a Se vacancy with added O near the interface of amorphous HfO2 on monolayer WSe2, 1.6 Å into the monolayer WSe2 from interface 1 by r²SCAN+rVV10 (remark: one site in one model; not checked against measurements) -> passivation reaction energy (negative if exothermic) exchanging atoms with O2 molecules (Fermi level at mid-gap of monolayer WSe2) -4.66 eV, passivation reaction energy (negative if exothermic) from H2O, releasing H2 (Fermi level at mid-gap of monolayer WSe2) -2.18 eV
N vacancy with added O near the interface of SiO2 on the polar faces of GaN, depth 1.3 Å in the GaN, Ga-polar (0001) face against SiO2, interface 1 by HSE06 (remark: one site in one model; the defect moves or rebonds away from this site; includes a wider rearrangement of the stack; its rebonding leaves an atom further out short of a bond; not checked against measurements) -> passivation reaction energy (negative if exothermic) exchanging atoms with O2 molecules (Fermi level at mid-gap of GaN) -3.87 eV, passivation reaction energy (negative if exothermic) from H2O, releasing H2 (Fermi level at mid-gap of GaN) -1.25 eV
Si dangling bond (backed by one Ge, one O and one Si) with added O near the interface of HfO2/SiO2 on Si0.75Ge0.25(001) strained to Si, depth 0.6 Å in Si0.75Ge0.25 from interface 1, upper Si0.75Ge0.25(001)/SiO2 interface by HISS (remark: one site in one model; the site was built around H, so may be tight; a lower structure may be missing; the passivant also bonds to other atoms; not checked against measurements) -> passivation reaction energy (negative if exothermic) exchanging atoms with O2 molecules (Fermi level at mid-gap of Si0.75Ge0.25) -3.47 eV, passivation reaction energy (negative if exothermic) from H2O, releasing H2 (Fermi level at mid-gap of Si0.75Ge0.25) -0.71 eV
Si dangling bond (backed by three N) with added O near the interface of SiO2 on Si3N4, d_int = 2.0 Å (in a-Si3N4, from interface #1) by r2SCAN (remark: one site in one model; the site was built around H, so may be tight; a lower structure may be missing; the defect moves or rebonds away from this site; not checked against measurements) -> passivation reaction energy (negative if exothermic) exchanging atoms with O2 molecules (Fermi level at mid-gap of amorphous Si3N4) -4.28 eV, passivation reaction energy (negative if exothermic) from H2O, releasing H2 (Fermi level at mid-gap of amorphous Si3N4) -1.79 eV
Si dangling bond (backed by three O) with added O near the interface of SiO2 on Si(001), d_int = 3.1 Å (in a-SiO2, from interface #1) by HSE06 (remark: one site in one model; the site was built around H, so may be tight; a lower structure may be missing; the defect moves or rebonds away from this site; not checked against measurements) -> passivation reaction energy (negative if exothermic) exchanging atoms with O2 molecules (Fermi level at mid-gap of Si) -3.82 eV, passivation reaction energy (negative if exothermic) from H2O, releasing H2 (Fermi level at mid-gap of Si) -1.20 eV